Relaxed structures from a DFT study of these cases:
- the reaction AlCl3* + CH3CN(g) → AlCl3(CH3CN)* at a top Al atom (originally bonded to 3 O) on bare α-Al2O3(0001)
- the reaction AlCl3(CH3CN)* + 3 H* (on O) → Al vacancy holding 3 H + AlCl3(CH3CN)(g) at a top Al atom (originally bonded to 3 O) on bare α-Al2O3(0001)
- the reaction Al* + 3 HCl(g) + CH3CN(g) → Al vacancy holding 3 H + AlCl3(CH3CN)(g) at a top Al atom (originally bonded to 3 O) on bare α-Al2O3(0001)
- the etch reaction 1/2 Al2O3(s) + 3 HCl(g) + CH3CN(g) → AlCl3(CH3CN)(g) + 1.5 H2O(g) of bulk Al2O3 (R-3c)
- a top Al atom (originally bonded to 3 O) carrying 3 Cl (the surface has 3 H on its O atoms) on bare α-Al2O3(0001)
- a top Al atom (originally bonded to 3 O) carrying 3 Cl and 1 CH3CN (the surface has 3 H on its O atoms) on bare α-Al2O3(0001)

They can include metastable forms and reference structures, such as a clean host or a free molecule. Learned potentials proposed many of the starting structures, and made any amorphous part.

A slab (Al56C2Cl3H6NO84), relaxed in r2SCAN+rVV10 with the first 35 atoms held:
152
Lattice="12.5758 0 0 -6.2879 10.891 0 0 0 27.5" pbc="T T F"
Al 0.001 0 6
Al 8.085 1.556 6
Al 3.594 3.112 6
Al -0.897 4.668 6
Al 7.187 6.224 6
Al 2.696 7.78 6
Al -1.796 9.335 6
O 11.002 0.59 6.137
O 1.299 1.069 6.137
O 3.871 1.453 6.137
O 6.511 2.146 6.137
O 9.383 2.625 6.137
O -0.621 3.009 6.137
O 2.019 3.702 6.137
O 4.892 4.181 6.137
O 7.464 4.565 6.137
O -2.472 5.258 6.137
O 0.401 5.737 6.137
O 2.972 6.121 6.137
O 5.612 6.814 6.137
O -4.091 7.293 6.137
O -1.519 7.677 6.137
O 1.121 8.369 6.137
O 3.994 8.848 6.137
O 6.565 9.233 6.137
O -3.37 9.925 6.137
O -0.498 10.404 6.137
O 2.074 10.789 6.137
Al 5.391 1.038 7.002
Al 0.899 2.594 7.002
Al 8.984 4.149 7.002
Al 4.492 5.705 7.002
Al 0.001 7.261 7.002
Al -4.491 8.817 7.002
Al 3.594 10.373 7.002
Al 2.69 0.524 7.28
Al 10.783 2.077 7.29
Al 6.292 3.637 7.283
Al 1.796 5.187 7.284
Al -2.696 6.735 7.285
Al 5.388 8.297 7.287
Al 0.904 9.848 7.281
O 4.275 0.049 8.289
O 6.794 0.563 8.282
O 9.605 0.925 8.282
O -0.209 1.617 8.279
O 2.317 2.109 8.286
O 5.092 2.481 8.273
O 7.853 3.161 8.301
O 10.371 3.671 8.278
O 0.611 4.048 8.278
O 3.375 4.741 8.266
O 5.89 5.226 8.271
O 8.685 5.606 8.288
O -1.112 6.295 8.274
O 1.399 6.797 8.276
O 4.206 7.163 8.28
O 6.977 7.841 8.28
O -3.087 8.341 8.282
O -0.288 8.732 8.293
O 2.487 9.395 8.285
O 5.013 9.891 8.302
O -4.777 10.263 8.283
Al 0.016 0.017 9.197
Al 8.113 1.54 9.188
Al 3.586 3.146 9.17
Al -0.907 4.667 9.173
Al 7.168 6.215 9.185
Al 2.7 7.776 9.185
Al -1.804 9.319 9.198
Al 5.385 1.039 9.478
Al -4.494 8.807 9.532
Al 0.892 2.597 9.616
Al 8.975 4.148 9.636
Al 4.486 5.716 9.609
Al 0.014 7.263 9.575
Al 3.615 10.359 9.597
O -0.64 3.223 10.449
O 2.22 3.581 10.447
O 4.7 4.078 10.439
O 8.387 0.096 10.476
O 11.193 0.468 10.496
O 1.119 0.963 10.465
O 3.949 1.612 10.535
O 6.607 1.992 10.53
O 9.162 2.507 10.486
O 7.457 4.79 10.483
O -2.291 5.164 10.452
O 0.214 5.66 10.473
O 2.964 6.336 10.458
O 5.796 6.698 10.462
O 8.31 7.232 10.506
O -1.486 7.908 10.478
O 1.289 8.263 10.496
O 3.82 8.745 10.499
O 6.638 9.398 10.546
O -3.231 9.78 10.512
O -0.685 10.383 10.529
Al -2.677 6.725 11.45
Al 2.666 0.543 11.542
Al 10.786 2.087 11.497
Al 6.258 3.682 11.473
Al 1.793 5.169 11.466
Al 5.388 8.249 11.523
Al 0.938 9.851 11.51
Al 0.006 0.039 11.804
Al 8.127 1.561 11.793
Al 3.586 3.141 11.77
Al -0.93 4.658 11.751
Al 7.162 6.172 11.789
Al 2.719 7.745 11.774
Al -1.805 9.332 11.811
Al 5.399 1.063 12.058
Al -4.516 8.816 12.311
O 4.123 0.007 12.594
O 6.948 0.462 12.593
O 9.626 1.119 12.645
O -0.372 1.574 12.636
O 2.447 2.042 12.616
O 5.124 2.693 12.584
O 7.704 3.123 12.585
O -2.04 3.55 12.609
O 0.605 4.239 12.56
O 3.186 4.647 12.608
O 6.019 5.112 12.645
O 8.733 5.761 12.586
O -1.307 6.194 12.615
O 1.587 6.654 12.632
O 4.219 7.312 12.646
O 6.797 7.713 12.624
O -2.937 8.212 12.615
O -0.267 8.909 12.636
O 2.312 9.283 12.647
O 5.186 9.773 12.634
O -4.761 10.477 12.632
H 9.626 3.87 12.712
Al 0.011 7.24 12.679
Al 3.614 10.352 12.777
Al 0.904 2.637 13.059
Al 4.463 5.676 13.087
H 7.359 3.113 13.48
H 8.888 6.075 13.479
H -0.25 10.48 14.466
H -1.783 9.712 14.881
C -1.053 10.451 15.216
C 4.603 0.835 15.27
N 4.131 1.878 15.382
Cl 1.134 3.063 15.384
Cl 4.236 5.269 15.42
Al 3.213 3.402 15.947
H -0.662 10.207 16.207
Cl 3.27 3.37 18.042

A slab (Al56C2Cl3H6NO84), relaxed in r2SCAN+rVV10 with the first 35 atoms held:
152
Lattice="12.5758 0 0 -6.2879 10.891 0 0 0 27.5" pbc="T T F"
Al 0.001 0 6
Al 8.085 1.556 6
Al 3.594 3.112 6
Al -0.897 4.668 6
Al 7.187 6.224 6
Al 2.696 7.78 6
Al -1.796 9.335 6
O 11.002 0.59 6.137
O 1.299 1.069 6.137
O 3.871 1.453 6.137
O 6.511 2.146 6.137
O 9.383 2.625 6.137
O -0.621 3.009 6.137
O 2.019 3.702 6.137
O 4.892 4.181 6.137
O 7.464 4.565 6.137
O -2.472 5.258 6.137
O 0.401 5.737 6.137
O 2.972 6.121 6.137
O 5.612 6.814 6.137
O -4.091 7.293 6.137
O -1.519 7.677 6.137
O 1.121 8.369 6.137
O 3.994 8.848 6.137
O 6.565 9.233 6.137
O -3.37 9.925 6.137
O -0.498 10.404 6.137
O 2.074 10.789 6.137
Al 5.391 1.038 7.002
Al 0.899 2.594 7.002
Al 8.984 4.149 7.002
Al 4.492 5.705 7.002
Al 0.001 7.261 7.002
Al -4.491 8.817 7.002
Al 3.594 10.373 7.002
Al 2.691 0.523 7.28
Al 10.782 2.077 7.287
Al 6.293 3.637 7.284
Al 1.797 5.187 7.284
Al -2.697 6.737 7.285
Al 5.389 8.296 7.287
Al 0.903 9.849 7.281
O 4.279 0.051 8.284
O 6.797 0.563 8.282
O 9.603 0.925 8.279
O -0.208 1.616 8.28
O 2.317 2.112 8.287
O 5.095 2.483 8.272
O 7.853 3.161 8.302
O 10.373 3.671 8.275
O 0.611 4.048 8.279
O 3.375 4.74 8.267
O 5.89 5.228 8.272
O 8.688 5.602 8.288
O -1.114 6.294 8.278
O 1.396 6.795 8.278
O 4.204 7.164 8.28
O 6.977 7.843 8.279
O -3.087 8.338 8.284
O -0.291 8.73 8.296
O 2.483 9.394 8.284
O 5.007 9.893 8.295
O -4.773 10.264 8.282
Al 0.018 0.006 9.19
Al 8.112 1.54 9.193
Al 3.592 3.146 9.173
Al -0.909 4.666 9.167
Al 7.172 6.218 9.181
Al 2.697 7.775 9.183
Al -1.81 9.323 9.196
Al 5.391 1.042 9.478
Al 0.898 2.596 9.609
Al 8.965 4.148 9.634
Al 4.488 5.715 9.612
Al 0.009 7.264 9.576
Al -4.496 8.807 9.56
Al 3.609 10.361 9.586
O -0.64 3.224 10.445
O 4.699 4.082 10.446
O 8.397 0.099 10.481
O 11.19 0.473 10.488
O 1.119 0.965 10.469
O 3.948 1.613 10.521
O 6.609 1.99 10.537
O 9.18 2.504 10.467
O 2.215 3.585 10.451
O 7.45 4.793 10.484
O -2.292 5.148 10.464
O 0.21 5.659 10.479
O 2.962 6.339 10.46
O 5.793 6.714 10.458
O 8.307 7.214 10.497
O -1.491 7.9 10.489
O 1.285 8.265 10.496
O 3.813 8.754 10.495
O 6.612 9.421 10.52
O -3.215 9.788 10.501
O -0.68 10.382 10.526
Al 10.791 2.074 11.439
Al 2.679 0.536 11.523
Al 6.263 3.686 11.524
Al 1.794 5.173 11.469
Al -2.692 6.714 11.451
Al 5.383 8.27 11.505
Al 0.936 9.86 11.505
Al -0.927 4.662 11.745
Al 0.01 0.04 11.79
Al 8.129 1.598 11.81
Al 3.594 3.148 11.766
Al 7.141 6.195 11.769
Al 2.71 7.752 11.771
Al -1.806 9.331 11.807
Al 5.401 1.065 12.057
Al -4.511 8.822 12.499
O 4.125 0.004 12.59
O 6.958 0.472 12.585
O 9.641 1.14 12.645
O -0.372 1.58 12.635
O 2.464 2.033 12.6
O 5.117 2.689 12.583
O 7.679 3.128 12.611
O 10.49 3.55 12.566
O 0.598 4.237 12.572
O 3.18 4.648 12.616
O 6.002 5.142 12.64
O 8.701 5.758 12.582
O -1.316 6.185 12.625
O 1.577 6.658 12.63
O 4.215 7.332 12.635
O 6.784 7.727 12.632
O -2.931 8.206 12.634
O -0.27 8.914 12.638
O 2.308 9.291 12.644
O 5.185 9.786 12.629
O -4.763 10.491 12.642
H 8.391 3.782 12.682
Al -0.001 7.244 12.672
Al 3.608 10.363 12.743
Al 0.93 2.628 13.033
Al 4.45 5.697 13.086
H 10.582 3.273 13.478
H 8.87 6.014 13.491
H 6.32 0.041 14.405
H -1.389 10.008 14.893
C -0.713 10.804 15.214
C 4.831 1.116 15.35
Cl 1.166 3.032 15.373
Cl 4.152 5.437 15.424
N 4.249 2.098 15.492
Al 3.199 3.551 15.993
H -0.229 10.566 16.163
Cl 3.15 3.601 18.087

A slab (Al56C2Cl3H6NO84), relaxed in r2SCAN+rVV10 with the first 35 atoms held:
152
Lattice="12.5758 0 0 -6.2879 10.891 0 0 0 27.5" pbc="T T F"
Al 0.001 0 6
Al 8.085 1.556 6
Al 3.594 3.112 6
Al -0.897 4.668 6
Al 7.187 6.224 6
Al 2.696 7.78 6
Al -1.796 9.335 6
O 11.002 0.59 6.137
O 1.299 1.069 6.137
O 3.871 1.453 6.137
O 6.511 2.146 6.137
O 9.383 2.625 6.137
O -0.621 3.009 6.137
O 2.019 3.702 6.137
O 4.892 4.181 6.137
O 7.464 4.565 6.137
O -2.472 5.258 6.137
O 0.401 5.737 6.137
O 2.972 6.121 6.137
O 5.612 6.814 6.137
O -4.091 7.293 6.137
O -1.519 7.677 6.137
O 1.121 8.369 6.137
O 3.994 8.848 6.137
O 6.565 9.233 6.137
O -3.37 9.925 6.137
O -0.498 10.404 6.137
O 2.074 10.789 6.137
Al 5.391 1.038 7.002
Al 0.899 2.594 7.002
Al 8.984 4.149 7.002
Al 4.492 5.705 7.002
Al 0.001 7.261 7.002
Al -4.491 8.817 7.002
Al 3.594 10.373 7.002
Al 2.697 0.518 7.281
Al 10.782 2.075 7.28
Al 6.29 3.634 7.279
Al 1.797 5.186 7.285
Al -2.696 6.744 7.287
Al 5.391 8.298 7.284
Al 0.899 9.851 7.284
O 4.286 0.063 8.276
O 6.79 0.562 8.274
O 9.599 0.934 8.282
O -0.211 1.62 8.271
O 2.305 2.113 8.282
O 5.107 2.493 8.277
O 7.864 3.174 8.277
O 10.382 3.668 8.288
O 0.608 4.046 8.29
O 3.381 4.734 8.271
O 5.893 5.234 8.276
O 8.7 5.597 8.28
O -1.113 6.284 8.29
O 1.398 6.781 8.287
O 4.2 7.157 8.278
O 6.972 7.84 8.276
O -3.083 8.334 8.282
O -0.293 8.712 8.296
O 2.474 9.394 8.28
O 4.988 9.902 8.277
O -4.769 10.271 8.273
Al -6.276 10.89 9.143
Al 8.084 1.551 9.154
Al 3.595 3.12 9.161
Al -0.907 4.664 9.179
Al 7.189 6.228 9.17
Al 2.693 7.779 9.18
Al -1.803 9.339 9.188
Al 5.4 1.033 9.558
Al 0.911 2.598 9.607
Al 8.974 4.169 9.604
Al 4.489 5.719 9.575
Al -0.007 7.25 9.586
Al -4.488 8.808 9.612
Al 3.593 10.361 9.602
O 2.222 3.6 10.449
O 6.55 9.448 10.425
O -3.168 9.805 10.446
O 8.36 0.109 10.45
O 11.21 0.511 10.471
O 1.097 0.984 10.48
O 3.918 1.652 10.472
O 6.687 2.036 10.485
O 9.162 2.528 10.454
O -0.622 3.179 10.485
O 4.716 4.098 10.462
O 7.462 4.783 10.461
O -2.29 5.123 10.496
O 0.208 5.625 10.503
O 2.986 6.318 10.486
O 5.776 6.707 10.481
O 8.301 7.175 10.464
O -1.507 7.858 10.524
O 1.281 8.243 10.487
O 3.804 8.742 10.463
O -0.673 10.334 10.506
Al 10.705 2.061 11.32
Al 6.302 3.666 11.404
Al 2.697 0.507 11.45
Al 1.794 5.151 11.483
Al -2.722 6.711 11.506
Al 5.395 8.321 11.473
Al 0.906 9.847 11.486
Al 8.121 1.528 11.734
Al 3.62 3.113 11.733
Al -6.253 10.869 11.699
Al -0.911 4.625 11.768
Al 7.175 6.26 11.751
Al 2.698 7.777 11.761
Al -1.852 9.3 11.796
O 2.511 1.997 12.543
O -4.735 10.432 12.505
O 6.992 0.471 12.636
Al 5.386 1.013 12.565
O 9.662 1.094 12.551
O 5.177 2.699 12.591
O 7.793 3.135 12.61
O -1.95 3.414 12.608
O 0.616 4.165 12.622
O 3.205 4.618 12.632
H 8.628 4.834 12.645
O 6.074 5.111 12.612
O 8.678 5.798 12.645
O 1.57 6.646 12.615
O 4.219 7.375 12.631
O 6.795 7.779 12.608
O -0.293 8.911 12.626
O 2.298 9.305 12.605
O 5.163 9.827 12.58
O -2.209 10.844 12.621
Al 4.495 5.712 12.731
O -1.307 6.145 12.667
Al -0.01 7.245 12.674
O -2.997 8.21 12.666
H 9.693 3.462 12.842
O -0.214 1.363 13.025
Al 3.579 10.34 13.035
Al -4.543 8.853 13.11
Al 1.069 2.613 13.178
H 7.334 3.073 13.453
H -2.061 5.184 14.569
Al -0.369 0.694 14.67
H 9.001 4.543 15.226
Cl -5.377 9.725 15.253
Cl 4.009 10.42 15.269
Cl 1.377 2.129 15.389
N 11.149 2.246 15.377
C 10.655 3.283 15.382
C -2.498 4.597 15.389
H -2.3 5.081 16.347

A slab (Al56C2Cl3H6NO84), relaxed in r2SCAN+rVV10 with the first 35 atoms held:
152
Lattice="12.5758 0 0 -6.2879 10.891 0 0 0 27.5" pbc="T T F"
Al 0.001 0 6
Al 8.085 1.556 6
Al 3.594 3.112 6
Al -0.897 4.668 6
Al 7.187 6.224 6
Al 2.696 7.78 6
Al -1.796 9.335 6
O 11.002 0.59 6.137
O 1.299 1.069 6.137
O 3.871 1.453 6.137
O 6.511 2.146 6.137
O 9.383 2.625 6.137
O -0.621 3.009 6.137
O 2.019 3.702 6.137
O 4.892 4.181 6.137
O 7.464 4.565 6.137
O -2.472 5.258 6.137
O 0.401 5.737 6.137
O 2.972 6.121 6.137
O 5.612 6.814 6.137
O -4.091 7.293 6.137
O -1.519 7.677 6.137
O 1.121 8.369 6.137
O 3.994 8.848 6.137
O 6.565 9.233 6.137
O -3.37 9.925 6.137
O -0.498 10.404 6.137
O 2.074 10.789 6.137
Al 5.391 1.038 7.002
Al 0.899 2.594 7.002
Al 8.984 4.149 7.002
Al 4.492 5.705 7.002
Al 0.001 7.261 7.002
Al -4.491 8.817 7.002
Al 3.594 10.373 7.002
Al 2.697 0.518 7.281
Al 10.781 2.075 7.279
Al 6.29 3.634 7.279
Al 1.798 5.186 7.285
Al -2.696 6.744 7.287
Al 5.392 8.297 7.285
Al 0.899 9.851 7.284
O 4.285 0.061 8.277
O 6.788 0.558 8.273
O 9.597 0.932 8.282
O -0.21 1.618 8.271
O 2.304 2.114 8.284
O 5.104 2.492 8.275
O 7.859 3.175 8.271
O 10.381 3.669 8.283
O 0.61 4.048 8.287
O 3.381 4.734 8.272
O 5.892 5.235 8.277
O 8.7 5.599 8.282
O -1.11 6.285 8.29
O 1.401 6.782 8.29
O 4.202 7.158 8.279
O 6.973 7.842 8.28
O -3.082 8.333 8.284
O -0.29 8.711 8.298
O 2.475 9.394 8.283
O 4.989 9.902 8.279
O -4.767 10.272 8.275
Al -6.275 10.888 9.144
Al 8.074 1.552 9.154
Al 3.597 3.121 9.162
Al -0.907 4.665 9.173
Al 7.187 6.228 9.179
Al 2.699 7.779 9.183
Al -1.801 9.337 9.19
Al 5.395 1.031 9.559
Al 0.915 2.599 9.603
Al 8.968 4.178 9.603
Al 4.496 5.718 9.576
Al 0 7.252 9.587
Al -4.486 8.803 9.616
Al 3.59 10.361 9.601
O 9.141 2.528 10.425
O 6.554 9.451 10.432
O 8.366 0.113 10.459
O 11.209 0.518 10.472
O 1.094 0.989 10.489
O 3.909 1.65 10.469
O 6.674 2.028 10.479
O -0.62 3.186 10.466
O 2.22 3.601 10.452
O 4.714 4.095 10.464
O 7.456 4.783 10.457
O -2.276 5.118 10.493
O 0.22 5.627 10.507
O 2.994 6.32 10.49
O 5.78 6.705 10.487
O 8.307 7.172 10.47
O -1.501 7.856 10.528
O 1.288 8.245 10.493
O 3.811 8.745 10.467
O -3.168 9.803 10.45
O -0.673 10.331 10.507
Al 10.674 2.085 11.258
Al 6.301 3.657 11.416
Al 2.701 0.505 11.451
Al 1.806 5.157 11.483
Al -2.711 6.706 11.511
Al 5.409 8.315 11.478
Al 0.913 9.855 11.49
Al 8.12 1.55 11.749
Al 3.618 3.111 11.732
Al -6.255 10.88 11.705
Al -0.885 4.628 11.764
Al 7.199 6.229 11.767
Al 2.708 7.787 11.765
Al -1.843 9.3 11.796
O 10.554 3.456 12.522
O -4.739 10.438 12.514
O 6.998 0.469 12.64
Al 5.392 1.014 12.568
O 9.681 1.12 12.55
O 2.515 1.993 12.551
O 5.156 2.694 12.595
O 7.734 3.123 12.583
O 0.624 4.165 12.635
O 3.205 4.619 12.632
H 8.809 4.795 12.634
O 6.07 5.108 12.62
O 8.712 5.761 12.633
O 1.582 6.651 12.619
O 4.227 7.381 12.636
O 6.812 7.763 12.613
O -0.285 8.915 12.629
O 2.311 9.316 12.612
O 5.174 9.831 12.588
O -2.205 10.843 12.621
Al 4.496 5.715 12.722
O -1.289 6.142 12.67
Al 0.001 7.249 12.667
O -2.987 8.21 12.67
Al 3.591 10.359 13.024
O -0.211 1.381 13.069
Al -4.535 8.851 13.101
Al 1.087 2.617 13.189
H 10.581 3.012 13.365
H 7.316 3.092 13.447
H -2.182 5.24 14.632
Al -0.333 0.694 14.7
Cl -5.363 9.725 15.265
Cl 4.029 10.484 15.28
Cl 1.375 2.134 15.424
N 11.137 2.338 15.396
H 8.948 4.59 15.423
C -1.943 3.369 15.49
C -2.543 4.674 15.505
H -2.281 5.194 16.427

A slab (Al56C2Cl3H6NO84), relaxed in r2SCAN+rVV10 with the first 35 atoms held:
152
Lattice="12.5758 0 0 -6.2879 10.891 0 0 0 27.5" pbc="T T F"
Al 0.001 0 6
Al 8.085 1.556 6
Al 3.594 3.112 6
Al -0.897 4.668 6
Al 7.187 6.224 6
Al 2.696 7.78 6
Al -1.796 9.335 6
O 11.002 0.59 6.137
O 1.299 1.069 6.137
O 3.871 1.453 6.137
O 6.511 2.146 6.137
O 9.383 2.625 6.137
O -0.621 3.009 6.137
O 2.019 3.702 6.137
O 4.892 4.181 6.137
O 7.464 4.565 6.137
O -2.472 5.258 6.137
O 0.401 5.737 6.137
O 2.972 6.121 6.137
O 5.612 6.814 6.137
O -4.091 7.293 6.137
O -1.519 7.677 6.137
O 1.121 8.369 6.137
O 3.994 8.848 6.137
O 6.565 9.233 6.137
O -3.37 9.925 6.137
O -0.498 10.404 6.137
O 2.074 10.789 6.137
Al 5.391 1.038 7.002
Al 0.899 2.594 7.002
Al 8.984 4.149 7.002
Al 4.492 5.705 7.002
Al 0.001 7.261 7.002
Al -4.491 8.817 7.002
Al 3.594 10.373 7.002
Al 2.697 0.518 7.28
Al 10.781 2.074 7.278
Al 6.29 3.634 7.278
Al 1.798 5.186 7.285
Al -2.696 6.744 7.287
Al 5.392 8.297 7.285
Al 0.899 9.851 7.283
O 4.285 0.06 8.277
O 6.788 0.558 8.273
O 9.597 0.932 8.282
O -0.21 1.618 8.272
O 2.304 2.114 8.284
O 5.104 2.492 8.274
O 7.859 3.175 8.27
O 10.382 3.669 8.283
O 0.61 4.048 8.287
O 3.381 4.735 8.272
O 5.892 5.235 8.276
O 8.7 5.6 8.282
O -1.11 6.286 8.29
O 1.401 6.781 8.29
O 4.202 7.158 8.279
O 6.973 7.842 8.28
O -3.082 8.333 8.284
O -0.29 8.711 8.298
O 2.475 9.394 8.283
O 4.989 9.901 8.279
O -4.768 10.272 8.276
Al -6.275 10.887 9.145
Al 8.074 1.553 9.153
Al 3.597 3.12 9.162
Al -0.907 4.665 9.173
Al 7.187 6.228 9.178
Al 2.699 7.779 9.183
Al -1.801 9.338 9.19
Al 5.395 1.031 9.56
Al 0.915 2.599 9.603
Al 8.968 4.178 9.602
Al 4.495 5.718 9.576
Al 0 7.252 9.586
Al -4.486 8.803 9.615
Al 3.59 10.361 9.601
O 9.14 2.528 10.424
O 6.554 9.451 10.433
O 8.366 0.113 10.459
O 11.208 0.517 10.472
O 1.094 0.989 10.49
O 3.909 1.65 10.468
O 6.674 2.028 10.478
O -0.62 3.186 10.465
O 2.22 3.601 10.452
O 4.714 4.096 10.464
O 7.457 4.783 10.456
O -2.276 5.118 10.492
O 0.22 5.627 10.507
O 2.995 6.32 10.491
O 5.78 6.705 10.487
O 8.307 7.172 10.471
O -1.5 7.855 10.529
O 1.287 8.245 10.493
O 3.811 8.745 10.468
O -3.168 9.802 10.452
O -0.672 10.33 10.506
Al 10.674 2.085 11.255
Al 6.302 3.657 11.416
Al 2.701 0.505 11.452
Al 1.806 5.157 11.483
Al -2.711 6.705 11.51
Al 5.409 8.315 11.478
Al 0.914 9.855 11.49
Al 8.119 1.55 11.748
Al 3.618 3.111 11.732
Al -6.255 10.88 11.707
Al -0.885 4.626 11.765
Al 7.198 6.229 11.767
Al 2.708 7.787 11.766
Al -1.843 9.299 11.797
O 9.68 1.122 12.549
O 10.554 3.454 12.518
O -4.738 10.438 12.516
O 6.998 0.469 12.64
Al 5.392 1.014 12.569
O 2.516 1.993 12.551
O 5.156 2.694 12.595
O 7.734 3.124 12.583
O 0.625 4.166 12.635
O 3.205 4.619 12.633
H 8.805 4.794 12.633
O 6.07 5.108 12.62
O 8.712 5.76 12.632
O 1.583 6.652 12.619
O 4.227 7.381 12.636
O 6.812 7.763 12.613
O -0.284 8.914 12.63
O 2.312 9.316 12.613
O 5.174 9.83 12.589
O -2.204 10.843 12.622
Al 4.496 5.715 12.718
O -1.29 6.141 12.67
Al 0.001 7.248 12.664
O -2.985 8.208 12.672
Al 3.592 10.361 13.023
O -0.211 1.382 13.073
Al -4.533 8.851 13.097
Al 1.087 2.618 13.188
H 10.545 3.01 13.362
H 7.315 3.094 13.446
H -2.161 5.246 14.563
Al -0.333 0.705 14.707
Cl -5.371 9.733 15.273
Cl 4.024 10.505 15.282
Cl 1.381 2.14 15.424
N 11.146 2.362 15.397
C -1.91 3.406 15.481
C -2.483 4.723 15.478
H 9.004 4.662 15.466
H -2.153 5.279 16.357

A slab (Al56C2Cl3H6NO84), relaxed in r2SCAN+rVV10 with the first 35 atoms held:
152
Lattice="12.5758 0 0 -6.2879 10.891 0 0 0 27.5" pbc="T T F"
Al 0.001 0 6
Al 8.085 1.556 6
Al 3.594 3.112 6
Al -0.897 4.668 6
Al 7.187 6.224 6
Al 2.696 7.78 6
Al -1.796 9.335 6
O 11.002 0.59 6.137
O 1.299 1.069 6.137
O 3.871 1.453 6.137
O 6.511 2.146 6.137
O 9.383 2.625 6.137
O -0.621 3.009 6.137
O 2.019 3.702 6.137
O 4.892 4.181 6.137
O 7.464 4.565 6.137
O -2.472 5.258 6.137
O 0.401 5.737 6.137
O 2.972 6.121 6.137
O 5.612 6.814 6.137
O -4.091 7.293 6.137
O -1.519 7.677 6.137
O 1.121 8.369 6.137
O 3.994 8.848 6.137
O 6.565 9.233 6.137
O -3.37 9.925 6.137
O -0.498 10.404 6.137
O 2.074 10.789 6.137
Al 5.391 1.038 7.002
Al 0.899 2.594 7.002
Al 8.984 4.149 7.002
Al 4.492 5.705 7.002
Al 0.001 7.261 7.002
Al -4.491 8.817 7.002
Al 3.594 10.373 7.002
Al 2.699 0.514 7.284
Al 10.774 2.076 7.279
Al 6.289 3.63 7.287
Al 1.802 5.191 7.285
Al -2.694 6.744 7.283
Al 5.387 8.296 7.283
Al 0.898 9.854 7.285
O 4.268 0.071 8.287
O 6.793 0.563 8.282
O 9.597 0.931 8.271
O -0.21 1.61 8.282
O 2.304 2.113 8.293
O 5.099 2.485 8.285
O 7.879 3.178 8.272
O 10.406 3.669 8.294
O 0.609 4.04 8.278
O 3.371 4.711 8.311
O 5.885 5.224 8.284
O 8.709 5.609 8.275
O -1.111 6.291 8.274
O 1.399 6.782 8.273
O 4.198 7.151 8.276
O 6.972 7.854 8.276
O -3.092 8.352 8.278
O -0.288 8.711 8.272
O 2.477 9.394 8.279
O 4.99 9.889 8.278
O -4.789 10.286 8.297
Al 8.093 1.562 9.164
Al 3.61 3.09 9.21
Al -0.888 4.697 9.184
Al 7.19 6.239 9.164
Al 2.689 7.769 9.176
Al -1.792 9.339 9.17
Al 6.26 10.874 9.189
Al 0.897 2.589 9.486
Al 5.399 1.029 9.62
Al 9.012 4.152 9.61
Al 4.482 5.706 9.615
Al -0.001 7.268 9.588
Al -4.489 8.826 9.588
Al 3.573 10.361 9.581
O 7.486 4.811 10.411
O -0.689 10.284 10.446
O 8.362 0.111 10.468
O 11.159 0.464 10.467
O 1.108 1.048 10.544
O 3.919 1.68 10.544
O 6.682 2.074 10.457
O 9.191 2.516 10.459
O -0.555 3.173 10.519
O 2.123 3.537 10.534
O 4.707 4.027 10.502
O -2.259 5.13 10.476
O 0.217 5.648 10.467
O 2.96 6.325 10.463
O 5.795 6.705 10.454
O 8.3 7.214 10.478
O -1.517 7.882 10.47
O 1.287 8.258 10.477
O 3.803 8.751 10.471
O 6.577 9.458 10.496
O -3.213 9.828 10.483
Al 6.358 3.714 11.301
Al 2.728 0.514 11.531
Al 10.725 2.058 11.461
Al 1.806 5.198 11.516
Al -2.695 6.732 11.473
Al 5.374 8.272 11.479
Al 0.879 9.871 11.461
Al -1.802 9.332 11.741
Al 8.057 1.573 11.751
Al -0.91 4.707 11.783
Al 7.171 6.192 11.76
Al 2.693 7.775 11.753
Al 6.256 10.887 11.796
Al 3.635 3.072 11.861
Al 0.88 2.601 12.083
O 7.616 3.125 12.514
O 6 5.064 12.543
O 6.917 0.472 12.559
O 9.57 1.148 12.638
O -0.424 1.559 12.584
O 2.421 1.998 12.611
O 10.483 3.583 12.578
O 0.613 4.234 12.591
O 3.235 4.641 12.587
O 8.711 5.798 12.585
O -1.293 6.218 12.636
O 1.575 6.679 12.642
O 4.21 7.352 12.594
O 6.776 7.718 12.627
O -2.922 8.219 12.609
O -0.287 8.937 12.629
O 2.273 9.305 12.612
O 5.14 9.777 12.64
O -2.194 10.841 12.612
H 8.959 4.87 12.7
Al -4.501 8.793 12.729
O -4.79 10.46 12.656
Al 0.005 7.283 12.795
Al 3.563 10.375 12.766
Al 4.483 5.734 13.052
O 4.992 2.591 13.15
Al 5.405 0.819 13.269
H 7.556 3.315 13.455
H 10.667 3.298 13.475
H 1.212 0.722 14.584
Al 5.1 3.194 14.829
H 0.329 2.193 15.006
C 1.108 1.508 15.344
Cl 4.505 5.405 15.263
Cl 5.49 0.659 15.444
C 2.359 2.189 15.428
N 3.389 2.689 15.527
Cl 7.064 3.49 15.631
H 0.85 1.087 16.317
